compound; space group; theory; bulk elastic modulus [GPa]
tetragonal AgCoSrP; No. 129; DFT (r2SCAN); 64
orthorhombic In4RuSr; No. 51; DFT (r2SCAN); 61
monoclinic NiAg2BaF6; No. 14; r²SCAN+U; 66
MgMnV5O12; P1; r²SCAN+U; 90
rhombohedral Ni9ZrMg2; No. 166; DFT (r2SCAN); 165
monoclinic Mo4Nd2TlLiO16; No. 15; DFT (r2SCAN); 50
Ca2Cu3Zn4Al; P-4m2; DFT (r2SCAN); 66
KBi3O4Br2; Amm2; DFT (r2SCAN); 43